Calculated properties

At the DFT-HSE06 level, a carbon interstitial defect in tetragonal zirconium silicate in I4₁/amd (remark: a lower state may be missing; this method missed its lab check) shows a max. stable charge state q of 4 e and a lower end of the stable charge-state range of -2 e.
At the DD-RSH-CAM level, an iridium dopant on a gallium site in zinc-blende gallium phosphide in F-43m (remark: a charge may not be stable) shows a max. stable charge state q of 2 e.
At the r2SCAN with HSE06 band edges level, a sodium dopant on a dysprosium site in cubic dysprosium oxide in Ia-3 (on the 8a site with 6 O neighbours at a mean 2.28 Å) (remark: a further charge may be stable) shows a max. stable charge state q of 0.00 e and a lower end of the stable charge-state range of -2 e.
At the r2SCAN+rVV10 with HSE06 band edges level, a germanium dopant on a zinc site in tetragonal ordered Mg₀.₅Zn₀.₅Se in P-4m2 (an ordered alloy) shows a max. stable charge state q of 2 e and a lower end of the stable charge-state range of 0.00 e.
At the r2SCAN with HSE06 band edges level, a palladium dopant on a titanium site in rhombohedral PZT 50/50 in R3m shows a max. stable charge state q of 0.00 e and a lower end of the stable charge-state range of -4 e.
At the DFT-HSE06 level, a manganese dopant on an aluminum site in CuAu-ordered Ga₀.₅Al₀.₅As (an ordered alloy) (remark: this method missed its lab check) shows a max. stable charge state q of 0.00 e and a lower end of the stable charge-state range of -1 e.
At the r2SCAN+rVV10 with HSE06 band edges level, a bismuth dopant on an aluminum site in tetragonal ordered Ga₀.₅Al₀.₅Sb in P-4m2 (an ordered alloy) (remark: a charge may not be stable) shows a max. stable charge state q of 2 e.
According to r2SCAN+rVV10 with HSE06 band edges, a chlorine interstitial defect in monoclinic BiSbTe₃ in P2/m (an ordered alloy) (remark: a lower state may be missing; this method missed its lab check) has a max. stable charge state q of 1 e and a lower end of the stable charge-state range of -1 e.
At the DD-RSH-CAM level, an oxygen interstitial defect in cubic ordered Ga₀.₈₇₅Al₀.₁₂₅As in F-43m (an ordered alloy) (remark: a lower state may be missing; a further charge may be stable; this method missed its lab check) shows a max. stable charge state q of 0.00 e and a lower end of the stable charge-state range of -2 e.
According to r2SCAN+rVV10 with HSE06 band edges, an erbium dopant on a germanium site in triclinic ordered GeSe₀.₇₅S₀.₂₅ in P-1 (an ordered alloy, on the 2i site with 1 S + 2 Se neighbours at a mean 2.53 Å) (remark: a further charge may be stable; this method missed its lab check) has a max. stable charge state q of 1 e and a lower end of the stable charge-state range of 0.00 e.
According to DD-RSH-CAM, a phosphorus dopant on an oxygen site in cubic yttrium oxide (remark: this method missed its lab check) has a max. stable charge state q of 7 e.
At the DD-RSH-CAM level, a platinum interstitial defect in rutile magnesium fluoride in P4₂/mnm (remark: a further charge may be stable; a lower state may be missing; the carriers may be the host's own; a charge may not be stable; this method missed its lab check) shows a max. stable charge state q of 4 e.
According to r2SCAN with HSE06 band edges, a calcium dopant on a titanium site in tetragonal lead titanate in P4mm (remark: a further charge may be stable) has a max. stable charge state q of 0.00 e and a lower end of the stable charge-state range of -2 e.
At the DFT-HSE06 level, a calcium dopant on a silicon site in orthorhombic silicon carbodiimide nitride in Aea2 (remark: the carriers may be the host's own; a charge may not be stable) shows a max. stable charge state q of 4 e.
According to DFT-HSE06, a palladium dopant on a hafnium site in ordered Hf₀.₅Zr₀.₅O₂ in P2₁ (an ordered alloy) (remark: the carriers may be the host's own; a charge may not be stable) has a max. stable charge state q of 2 e.
According to r2SCAN with HSE06 band edges, W on Zn's site in Zn4SeS3 in P-43m (an ordered alloy) (remark: a further charge may be stable) has a max. stable charge state q of 2 e and a lower end of the stable charge-state range of -1 e.
According to r2SCAN+rVV10 with HSE06 band edges, a cobalt interstitial defect in orthorhombic antimony trisulfide (remark: a lower state may be missing; a charge may not be stable; a further charge may be stable) has a max. stable charge state q of 3 e and a lower end of the stable charge-state range of -5 e.
At the r2SCAN with HSE06 band edges level, a vanadium dopant on a tellurium site in alpha-tellurium dioxide (remark: a further charge may be stable; this method missed its lab check) shows a max. stable charge state q of 1 e and a lower end of the stable charge-state range of -3 e.
According to DFT-HSE06, Sr on Y's site in YAl3N4 in Cm (an ordered alloy) (remark: a further charge may be stable; not checked against measurements) has a max. stable charge state q of 3 e and a lower end of the stable charge-state range of -1 e.
At the dielectric-dependent range-separated hybrid r2SCAN level, an adatom of Ti on free-standing monolayer TiS3 shows an upper limit of the stable charge-state range of 2 e and a lowest accessible stable charge state q of 0.00 e.
At the r2SCAN+rVV10 with HSE06 band edges level, a titanium dopant on an arsenic site in monoclinic arsenic telluride (on the 4i site with 6 Te neighbours at a mean 2.87 Å) (remark: a further charge may be stable; this method missed its lab check) shows a max. stable charge state q of 1 e and a lower end of the stable charge-state range of 0.00 e.
According to DD-RSH-CAM, a copper dopant on a zirconium site in ferroelectric orthorhombic zirconia (remark: a further charge may be stable; this method missed its lab check) has a max. stable charge state q of 1 e.
At the DD-RSH-CAM level, La on Nb's site in B-Nb2O5 in C2/c (remark: a further charge may be stable) shows a max. stable charge state q of 2 e and a lower end of the stable charge-state range of -2 e.
According to r2SCAN with HSE06 band edges, a silver dopant on a titanium site in tetragonal perovskite barium titanate (remark: the perfect host is probably unstable at 0 K) has a max. stable charge state q of 1 e and a lower end of the stable charge-state range of -3 e.